Computed values

We ran DFT-PBEsol on AgCu in No. 156 and found that its Debye temperature from elastic constants is 277.7 K.